Ti at the Σ3 symmetric tilt boundary with (112) boundary plane and [1-10] tilt axis in fcc Rh, lowest-energy site, one solute atom per 0.71 nm² | DFT-r2SCAN | minimum Ti-Rh distance from the solute: 2.64 Å | Bader charge of the Ti solute: 1.55 e | Ti solute Voronoi volume: 13.5 Å³